Calculated properties

HSE06 (relaxed in HSE06) run on H interstitial in an amorphous Ga-Zn mixed oxide (Ga:Zn = 5:1 by moles of metal), 174-atom cell, configuration 7, Fermi energy at the conduction band edge, ½H2 reference (remark: a learned potential made the glass; the activation energy is too high, to judge by measurements) finished: lowest formation energy plus long-range migration barrier (charge +1) = 1.12 eV
LAK on r²SCAN geometries run on In-Ga-Zn oxide (amorphous, 2:1:2 metal atomic ratio), O atom (bonded to 2 In and 2 Zn; 2.45 Å from the defect) at an O vacancy holding one H (charge -1; as H on metal; the missing O was bonded to 3 In and 1 Ga; nearest metals Ga at 1.6 Å, In at 2.2 Å, In at 2.4 Å, In at 2.5 Å and Ga at 3.4 Å) (remark: such values missed their lab check; a learned potential made the glass; the structure isn't a minimum in HSE06; it may ionize in a larger cell; metals trap two of the electrons, and in HSE06 such forms are almost never as stable as charge +1) finished: quadrupole coupling C_Q of ¹⁷O = 2.08 MHz
r²SCAN run on a-Al2O3/a-InGaZn4O7 interface with a nearby oxygen vacancy, 5.2 Å into the amorphous Al2O3 from interface 1, total charge +2, reaction: H in the O vacancy + H on a nearby anion → the vacancy + H2 (remark: one path at one site in one model; an end point may not be fully relaxed; may include a change elsewhere in the stack; the reactants have a lower arrangement; the products have a lower arrangement; not checked against measurements) finished: reaction energy (final less initial state) = -0.25 eV
GGA-PBEsol run on tetragonal (P42/nmc) phase of Hf0.5Zr0.5O2 doped with Al on 6.25% of cation sites, with 1.56% of the O sites vacant for charge compensation, in-plane lattice fixed to the polar phase's (111) plane at -1% biaxial strain, most stable orientation of this phase, one Hf15Zr15Al2O63 special quasirandom structure (remark: the same calculation in r2SCAN+rVV10 missed its lab check; the tetragonal cell is distorted, and is tetragonal only on average) finished: energy relative to the polar Pca21 film = 3.7 meV per formula unit
LAK ΔSCF on r²SCAN geometries run on amorphous In-Ga-Zn oxide (In:Ga:Zn = 2:2:1), O atom (neighbours Ga at 1.86 Å (which has 4 O), In at 2.10 Å (5 O), In at 2.13 Å (6 O)), defect-free, quenched sample 5 (remark: not checked against measurements; a learned potential made the glass) finished: core-level O 1s binding-energy shift (relative to its element's mean in the defect-free film) = -0.11 eV
PBEsol (partly with r²SCAN force constants) + T-matrix and Boltzmann transport run on rock-salt magnesium monoxide, Li_{i}, net charge +1 per defect, number density 1 x 10^20/cm^3, scattering by free charge carriers excluded (remark: the same calculation in r2SCAN missed its lab check on dopants that give free carriers; the defect's scattering is probably a little low) finished: mean phonon-defect scattering rate (2 THz) = 3.8 ns⁻¹, mean phonon-defect scattering rate (3 THz) = 22 ns⁻¹, mean phonon-defect scattering rate (4 THz) = 66 ns⁻¹, mean phonon-defect scattering rate (6 THz) = 140 ns⁻¹, mean phonon-defect scattering rate (8 THz) = 130 ns⁻¹, mean phonon-defect scattering rate (12 THz) = 190 ns⁻¹
r²SCAN+rVV10 with HSE06 band edges run on rhombohedral diantimony tritelluride, Zn_{Sb} (remark: this method missed its lab check) finished: highest stable charge = 0.00 e, lowest stable charge = -1 e
transition-state theory on rev-vdW-DF2//r²SCAN+rVV10 run on non-crystalline SiO2 with 4.1 surface OH groups per square nanometer, reaction O-H* + PCl3 → O-PCl2* + HCl, A = 1.45 nm², P = 10 Pa (remark: this method missed its lab check on sticking probabilities; one patch of a glass that a learned potential made; the slab has a lower form) finished: Arrhenius activation energy of the reaction from the adsorbed state (250 °C) = 1.30 eV, log10 of the rate constant of the reaction from the adsorbed state in s⁻¹ (250 °C) = -0.3, log10 of the reverse rate constant in s⁻¹ (250 °C) = 1.3, log10 of the reaction probability per collision (250 °C) = -11.7
r²SCAN+rVV10 run on a free-standing (10-10) film of 6 cation layers cut from wurtzite (P63mc) ZnO, 2×1 cell, with 2 HF taken up on each face per 34 Å² cell (remark: not checked against measurements) finished: spacing between cation layers 1 and 2 (counted from the surface, mean of both faces) = 2.843 Å, spacing between cation layers 2 and 3 (counted from the surface, mean of both faces) = 2.806 Å, spacing between cation layers 3 and 4 (counted from the surface, mean of both faces) = 2.802 Å
DLPNO-CCSD(T)/CBS//B3LYP-D4 plus ωB97M-V/SMD solvation run on H2O + SiH2(GeH3)2 reaction yielding SiH(OH)(GeH3)2 + H2 in water, purely implicit solvation in pure water, undissociated molecules at 1 M (remark: checked against only a few measurements) finished: Gibbs energy of reaction at 25 °C = -42.7 kJ/mol
PBEsol on HSE06 geometries run on amorphous InGaZnO4 capped with amorphous SiO2, interstitial H (charge +1; 6.0 Å into the amorphous InGaZnO4 from the interface; nearest its centre are H at 0.0 Å, O at 1.0 Å and O at 1.9 Å) in a stack (remark: atoms' shifts narrowly missed their lab check; one small model of the interface) finished: initial-state O 1s binding-energy shift caused by the defect (one atom 1.0 Å from the defect's centre) = 1.15 eV, initial-state O 1s binding-energy shift caused by the defect (one atom 1.9 Å from the defect's centre) = 0.44 eV, initial-state Zn 2p binding-energy shift caused by the defect (one atom 2.4 Å from the defect's centre, the lower in value of 2 sorts there) = 0.24 eV, initial-state Zn 2p binding-energy shift caused by the defect (one atom 2.4 Å from the defect's centre, the higher in value of 2 sorts there) = 0.47 eV, initial-state In 3d binding-energy shift caused by the defect (one atom 2.5 Å from the defect's centre) = 0.34 eV, initial-state O 1s binding-energy shift caused by the defect (one atom 2.6 Å from the defect's centre) = 0.36 eV
transition-state theory on optB88-vdW//r²SCAN+rVV10 (no better than guessing on published processes) run on bare Ru(0001) vs. a-SiO2 (4.1 OH/nm²), initial uptake of tricarbonyl(trimethylenemethane)ruthenium after the inhibitor acetic acid (100 Pa; a layer with a one-molecule gap in each cell wherever it stays), under 10 Pa of precursor (remark: r2SCAN+rVV10 missed its lab check on sticking probabilities; first steps on ideal surfaces, not a film's selectivity; one patch of a glass that a learned potential made; the reference surface relaxed to a lower form; the slab has a lower form; this approach missed its lab check on selectivity; uptake on Ru(0001) is rough) finished: log10 of the uptake rate on Ru(0001) over that on SiO2 (150 °C) = -13.7
HSE run on half-Heusler MgPdSb [F-43m] (remark: not checked against measurements) finished: Fermi surface area summed over both spins = 26.8 Å⁻², mean Fermi velocity = 10.3 ×10⁵ m/s, density of states at the Fermi level = 0.355 states/(eV atom)
r²SCAN run on a-In-Zn-O (cation ratio In:Zn = 5:1), O atom (bonded to 3 In and 1 Zn; 3.90 Å from the defect) at an O vacancy holding two H (charge 0; as two H on metals; the missing O was bonded to 4 In and 1 Zn; nearest metals Zn at 1.7 Å, In at 2.4 Å, In at 2.6 Å, In at 2.7 Å and In at 2.7 Å) (remark: not checked against measurements; a learned potential made the glass; with the core hole its sign may differ) finished: initial-state O 1s binding-energy shift (relative to its element's mean in the defect-free film) = 0.41 eV, initial-state O 1s binding-energy shift (relative to the same atom without the defect) = 0.28 eV
LAK run on Ru7Sc4Ge6 [Im-3m, cubic], geometry optimized at the r²SCAN level finished: mean Fermi velocity = 2.58 ×10⁵ m/s
harmonic transition-state theory on RPBE//rev-vdW-DF2 run on C5H7O2* (acac) → CH3C(O)CHC(CH2)O* + H* on mixed Al/Ir-terminated IrAl(110), acac: acetylacetonate finished: log10 of the forward rate constant in s⁻¹ (200 °C) = 7.5, log10 of the forward rate constant in s⁻¹ (300 °C) = 8.5, log10 of the forward rate constant in s⁻¹ (400 °C) = 9.2, log10 of the backward rate constant in s⁻¹ (300 °C, per site at unit coverages) = 3.8
GGA-PBEsol run on CaBe2Ge2-type Pd2SrSb2, geometry optimized at the r²SCAN level finished: ballistic conductance per area (across the (001) plane) = 0.241 ×10¹⁵ S/m², ballistic conductance per area (across the (100) plane) = 0.458 ×10¹⁵ S/m², ballistic conductance per area (across the (110) plane) = 0.468 ×10¹⁵ S/m², ballistic conductance per area (across the (101) plane) = 0.438 ×10¹⁵ S/m², ballistic conductance per area (across the (111) plane) = 0.455 ×10¹⁵ S/m²
r²SCAN+rVV10//rev-vdW-DF2 run on CHC-covered Al-terminated θ-CuAl2(001), lateral cell area: 1.46 nm² (remark: not checked against measurements; the surface itself rearranges; lies above a mixture of thinner and denser layers in rev-vdW-DF2; may be far too high, as forms that rebuild the surface were set aside; the thin slab's top layer has slid) finished: mean formation energy per adsorbate (6.8 per nm², against CH4(g) and H2(g)) = 3.73 eV
r²SCAN run on a-In-Ga-O (cation ratio In:Ga = 1:1), O atom (of those within 4 Å) whose 1s level changes most at an O vacancy holding one H (charge -1; with two electrons trapped on metals) (remark: such values missed their lab check; a learned potential made the glass; some sites may ionize in a larger cell; most sites are probably less stable than at charge +1) finished: size of the quadrupole coupling C_Q of ¹⁷O (mean over 10 sites) = 3.51 MHz, size of the quadrupole coupling C_Q of ¹⁷O (lowest of 10 sites) = 1.53 MHz, size of the quadrupole coupling C_Q of ¹⁷O (highest of 10 sites) = 5.76 MHz, scatter (1σ) of the size of the quadrupole coupling C_Q of ¹⁷O (over 10 sites) = 1.65 MHz
PBE0-D3(BJ)//ωB97X-D3(BJ) run on gas-phase dissociative ionization e⁻ + MoCp(allyl)(CO)2 → MoCp(allyl)(CO)⁺ + CO + 2 e⁻ (remark: not checked against measurements) finished: thermochemical threshold energy at 0 K = 8.49 eV
r²SCAN+rVV10 on rescaled r²SCAN geometries run on scandium trialuminide (Al3Sc) [Pm-3m, cubic], B at a vacancy trap on the Sc sublattice (remark: not checked against measurements; a site further from the vacancy may bind it more) finished: log10 of the vacancies per host atom needed to trap half of the B (100 °C) = -1.8, log10 of the vacancies per host atom needed to trap half of the B (400 °C) = -1.6, log10 of the vacancies per host atom needed to trap half of the B (800 °C) = -1.5
r²SCAN ΔSCF on r²SCAN+rVV10 geometries run on fluorinated (-111) face of monoclinic-phase HfO2 carrying 18.3 fluorine atoms per square nanometer, Si atom (bonded to 3 C and Cl) of intact adsorbed SiMe3Cl, coverage 0.76 × 10¹⁴ cm⁻² (remark: not checked against measurements; the surface is metastable, as it has a lower form; a bond of the surface opens) finished: core-level Si 2p3/2 binding-energy shift (relative to Si bonded to 3 C and Cl in gaseous SiMe3Cl) = 1.17 eV, initial-state part of the Si 2p3/2 shift (relative to Si bonded to 3 C and Cl in gaseous SiMe3Cl) = 2.07 eV, final-state (screening) part of the Si 2p3/2 shift (relative to Si bonded to 3 C and Cl in gaseous SiMe3Cl) = -0.90 eV
scalar-relativistic PBE0 run on Mg–Ga pair (neutral atoms, isolated), b = 0 trajectory on the lowest electronic state found, as a function of relative translational energy (remark: not checked against measurements) finished: distance of closest approach (at 1000 eV) = 0.4507 Å, distance of closest approach (at 3000 eV) = 0.2981 Å
HSE06 on r²SCAN geometries run on a-InGaZnO4, O atom (bonded to 1 In and 2 Ga; 3.81 Å from the defect) at an O vacancy holding two H (charge 0; as one H on metal and a hydroxyl; the missing O was bonded to 3 In; nearest metals In at 2.0 Å, In at 2.1 Å, In at 2.3 Å, Zn at 3.0 Å and Zn at 3.2 Å) (remark: such values missed their lab check; a learned potential made the glass; it may ionize in a larger cell; includes a lasting rearrangement of the glass) finished: quadrupole coupling C_Q of ¹⁷O = 5.99 MHz